* NbTaAsP (space group Imm2), -1.2% biaxial strain parallel to (010): PBEsol average DOS within approximately ±0.2 eV of the Fermi level 0.162 states/eV per atom, mean magnitude of the group velocity on the Fermi surface 3.504 10⁵ m/s, strain energy 4.208 meV/atom, ⟨σ∥⟩ (tension positive) -3.398 GPa
* HgCd2Te3 (space group P3m1): PBEsol mean atomic volume 34 Å³/atom
* Pd4GeHf (space group P-6m2): PBE+rVV10L (remark: doubtful: it includes the strain energy of another functional's geometry) ΔEf -0.5 eV atom⁻¹
* Zr3CaBa2O9 (space group Cmmm), in the Ba2CaTi3O9 lattice: r2SCAN calculated Eg (direct) 3.990 eV
* Sn6In2CuAu (space group C2): PET-OMat-S (machine-learned potential) bulk modulus B0 48 GPa
* BiAlPd2Mn4 (space group Cm): revPBE (remark: not the ground state) mean atomic volume 17 Å³/atom
* InGaS2 (space group P-6m2), at 0.5 GPa: PBE+D3(BJ) calculated Eg (direct) 1.026 eV
* Ru2GeSi (space group Pmc21), in the Ni2GeSi lattice: WC average DOS within approximately ±0.2 eV of the Fermi level 0.715 states/eV per atom
* SnAl2SrO6 (space group I-42m): PBEsol ΔEf -2.6 eV atom⁻¹
* Nb2CSi (space group Pmmn), P = 12 GPa: PET-MAD-S 1.6 (machine-learned potential) mean atomic volume 13 Å³/atom
* Sn4PdCo (space group P4/mmm): r2SCAN+rVV10 (remark: doubtful: it includes the strain energy of another functional's geometry) ΔEf -0.2 eV atom⁻¹
* Cu2Co2PAs (space group P4mm): PBEsol mean atomic volume 12 Å³/atom
* Ga6As3PSb2 (space group P1), -1.5% biaxial strain parallel to (001): PBEsol orientationally averaged effective hole mass (harmonic average) 0.074 m₀, strain energy 5.496 meV/atom, ⟨σ∥⟩ (tension positive) -2.372 GPa
* BAl3N4 (space group C2/m): PBEsol effective mass of electrons 0.95 m₀
* SnNiCoSi (space group P4mm), -0.5% biaxial strain parallel to (001): LDA lattice parameter a 3.190 Å, lattice parameter c 5.176 Å, density 8.337 g cm⁻³, mean distance to the closest neighbouring atom 2.328 Å, minimum distance from Sn to its nearest neighbors 2.510 Å, largest Sn–ligand distance in the first coordination shell 3.190 Å
* wurtzite AlP (space group P63mc), -1.2% biaxial strain in the (11-20) plane: GW (G₀W₀@LDA) calculated Eg (direct) 3.130 eV [measured: unstrained AlP (zincblende, F-43m): smallest direct gap 3.62 eV (298 K)]